| Compound | Symmetry | Case | Method | Remark | Result |
|---|---|---|---|---|---|
| gaseous SeEtF | - | name: ethylfluoroselenium | ωB97M-V//ωB97X-D3(BJ) | - | Se 4p weight in the hole orbital created by vertical ionization 86 %; F 2p weight in the hole orbital created by vertical ionization 8 %; rms radius of the hole orbital for vertical ionization 1.5 angstrom |
| SiMe3(OH) adsorbed on β-Si3N4(0001) with 6.0 NH2 and 6.0 NH per nm² | - | coverage 0.67 per nm², intact | HSE06-D3//r²SCAN+rVV10 | not checked against measurements | ΔE_ads (negative means binding) -0.70 eV |
| V_O–N complex near the a-Al₂O₃/a-InGaZn₄O₇ interface | - | at a depth of 6.4 Å in amorphous InGaZn₄O₇ from interface 1 | DFT-HSE06 | one site in one model | net spin magnetic moment in charge state 0 1 Bohr magnetons; shortest bond length of the N atom, to Ga, charge state 0 1.984 angstrom; partial charge of the nitrogen atom from intrinsic atomic orbitals, charge state 0 -0.82 e; Hirshfeld spin on the main spin-bearing atom, N, q = 0 0.68 Bohr magnetons |
| gas-phase dissociative electron attachment e⁻ + CHCl=CHCl → CHClCCl⁻ (as loosely held pieces) + H | - | parent molecule: (Z)-1,2-dichloroethylene | CCSD(T)//ωB97X-D3(BJ) | not checked against measurements | thermochemical reaction threshold ΔE(0 K) 1.65 eV |
| OH-terminated SiO₂(101) (α-cristobalite, single silanols, 4.9 OH nm⁻²) | - | etch step (*NH)(*O)2SiF + H2O(g) → (*NH)(*O)SiF(OH) + *OH (H2O breaking the Si-O back bond; NH in place of one of the site's O neighbours), simulation box with 1.63 nm² in-plane area | RPBE//r²SCAN+rVV10 | not checked against measurements | E_ads of the reactant (negative if bound) -0.34 eV; ΔE (separated reactants → product) 0.35 eV; product energy relative to the separated reactants at the best site found 0.28 eV |
| amorphous TiO2 with 4.1 OH per nm² | - | reaction O-[C5H13O2Si]* + HfCl4 → O-HfCl3* + [C5H13O2Si]Cl* at a full inhibitor layer of trimethoxy(propyl)silane (bound by Si(nPr)(OMe)3 + H* → SiC5H13O2* + CH4O; 2.0 per nm²), less one molecule per cell,, 1.46 nm² cell, gas at 10 Pa | transition-state theory on r²SCAN+rVV10 | not checked against measurements; one patch of a glass that a learned potential made; other bonds change too; the product can fall back, so it assumes a further step that takes 1 s; with estimated vibrations | log10 of the net rate per site in s⁻¹ at 150 °C, ignoring competing reactions -15.1; log10 of the net rate per site in s⁻¹ at 250 °C, ignoring competing reactions -12.2; log10 of the net rate per site in s⁻¹ at 350 °C, ignoring competing reactions -10.3 |
| CCHCHO* + O* → CCHCO* + OH* on Ru(0001) | - | - | RPBE//rev-vdW-DF2 | - | E_act vs. separately adsorbed reactants 1.80 eV |
| borophosphosilicate glass with three B and two P to 14 Si (modelled as Si28B6P4O75) | - | reaction B-O + HF → B-F + H-O of one molecule with one B-O bond, at one 1.36 Å bond picked as typical, with the attacked B bonded to 3 O, and the leaving O to 1 B and 1 Si at an angle of 124° to the bond | r²SCAN+rVV10 | not checked against measurements; the glass is a bond-switching model | reactant complex energy with respect to the isolated molecule and the empty glass -0.46 eV |
| bulk solid ZnO | P63mc | etch reaction ZnO(s) + 2 CH3COOH(g) → Zn(CH3COO)2(g) + H2O(g) | ωB97M-V//r²SCAN+rVV10 | only r2SCAN+rVV10 has a lab check's verdict | overall reaction energy per atom removed 0.83 eV |
| hydrogen interstitial in the subsurface region of Ir(111) | - | hydrogen overlayer of 10.3 atoms/nm² (6 per cell), most loosely bound atom at its most stable interstitial site 2.15–4.3 Å deep, others left adsorbed | rev-vdW-DF2 | - | H height above the topmost atoms of the clean surface -3.43 angstrom; closest hydrogen–iridium contact distance 1.89 angstrom; distance between H and its nearest H neighbour in the adsorbed layer 5.11 angstrom; H Bader charge 0.00 e |
| first transition state in the aqueous cleavage of the In-N bond of [In(OH)3-NH2]⁻ (a cluster model of InN in an alkali) by HCl | - | 3 further explicit waters, etchant at 1 mol/L, its parts already together, a path on which the metal first binds the new group; at this point: In-Cl forms | B3LYP-D4/C-PCM | - | indium–nitrogen separation along the bond to the leaving group 2.210 angstrom; magnitude of the imaginary frequency ν‡ 63 1/cm; In-Cl distance (forming bond) 3.275 angstrom; ∠(incoming group···central atom–leaving group) 70 degrees |
| bcc-Mo Σ17(334) STGB ([1-10] tilt axis) | - | - | RPBE | the same calculation in r2SCAN missed its lab check | grain-boundary energy, γ_GB 1.782 J/m2 |